| Formula | System | Functional | Remark | Result |
|---|---|---|---|---|
| extra O atom at an interstitial site near the amorphous HfO₂/amorphous SiO₂ interface | 5.3 Å into the amorphous HfO2 from interface 1, bonded to 2 O at charge +2, bonded to 3 Hf at charge -2 | HISS | one site in one model; the defect moves or rebonds away from this site; not converged with the cell's size; the same calculation in HSE06 missed its lab check | (+2/0) charge transition level above the VBM of amorphous HfO₂ 1.69 eV; (0/-2) charge transition level above the VBM of amorphous HfO₂ 2.33 eV |
| extra O atom at an interstitial site near the amorphous HfO₂/amorphous Al₂O₃ interface | 4.4 Å into the amorphous HfO2 from interface 2, bonded to 1 Hf + 2 O at charge +2, bonded to 3 Hf at charge -2 | DFT-r2SCAN | one site in one model; a metastable level in HSE06; the glass itself may hold the carrier; not converged with the cell's size; the same calculation in HSE06 missed its lab check | (0/-1) charge transition level above the VBM of amorphous HfO₂ 0.82 eV; (-1/-2) charge transition level above the VBM of amorphous HfO₂ 0.04 eV |
| near-interface As_In in a HfO₂/InAs(001) stack with an In-terminated InAs surface | 0.9 Å into the InAs from interface 2, the lower cation-terminated (001) face of InAs against HfO2, at a site bonded to 2 As + 2 O | DFT-HSE06 | one site in one model; one charge is only metastable; this method missed its lab check | (+2/0) charge transition level above the VBM of amorphous HfO₂ 2.83 eV; thermodynamic transition level (+2/0), energy below the conduction band minimum of amorphous HfO₂ 2.72 eV; energy of the +1/0 transition level relative to the valence-band edge of InAs 0.55 eV; (+1/0) charge transition level below the CBM of InAs -0.31 eV; (+1/0) charge transition level above the VBM of amorphous HfO₂ 2.70 eV; thermodynamic transition level (+1/0), energy below the conduction band minimum of amorphous HfO₂ 2.85 eV |
| substitutional nitrogen (N_O) near the interface in an amorphous HfO₂-on-InGaZn₄O₇ stack, both layers amorphous | 6.5 Å into the amorphous InGaZn4O7 from interface 2, at a site bonded to 1 Ga + 1 In + 2 Zn | DFT-HSE06 | one site in one model; a metastable level; the glass itself may hold the carrier; includes a wider rearrangement of the stack; not converged with the cell's size; an unsure charge correction; this method missed its lab check | (+3/+2) charge transition level above the VBM of amorphous HfO₂ 1.86 eV; thermodynamic transition level (+3/+2), energy below the conduction band minimum of amorphous HfO₂ 3.70 eV |
| S substituting for O near the interface of amorphous HfO₂ on single-layer WS₂ | 3.0 Å into the amorphous HfO2 from interface 1, at a site bonded to 3 Hf | HSE06+D3(BJ) | one site in one model; a metastable level; includes a wider rearrangement of the stack; not converged with the cell's size; this method missed its lab check | (+3/+2) charge transition level above the VBM of amorphous HfO₂ 1.40 eV; thermodynamic transition level (+3/+2), energy below the conduction band minimum of amorphous HfO₂ 4.16 eV |